Q: What does LDA give for a selenium-for-fluorine substitution in H4PF [No. 186] (1 out of 6) (remark: doubtful: it includes the strain energy of another functional's geometry)?
A: The ΔE_sub is 5.27 eV.

Task: estimate the r2SCAN result for a niobium-for-tungsten substitution in TaWCo6 [No. 123] (1 out of 4).
Answer: ΔE_sub -0.61 eV